Calculated properties

crystal; space group; functional; result
Ru₂GaB₂; I4/mmm, No. 139; r2SCAN; formation energy from the elements -0.3 eV/atom
Ti₂VAl₃; Cmmm, No. 65; r2SCAN; formation energy from the elements -0.4 eV/atom
PdF₄; Cmce, No. 64; r²SCAN+rVV10; "ε_2^inter(3 eV) 2.4; ε_2^inter(5 eV) 11"
CaNiIn; C2/m, No. 12; r2SCAN; "lightness in the CIE L*a*b* color space 78; CIELAB red-green coordinate a* 2; b* 5; colour coordinate C* (CIELAB) 5"
MnNiCu₂; P4/mmm, No. 123; r2SCAN; atomic volume 12 Å³/atom
CrMn₂AlC; P4/mmm, No. 123; r2SCAN; magnetic moment per atom 0.0 μB/atom
TiNi₂Ir; P4/mmm, No. 123; r2SCAN; "μ_Ti -0.11 Bohr magnetons; μ_Ni 0.37 Bohr magnetons; μ_Ir 0.12 Bohr magnetons"
CsCaCrCl₆; P312, No. 149; r²SCAN+U+rVV10; electron effective mass m* 17.00 m_0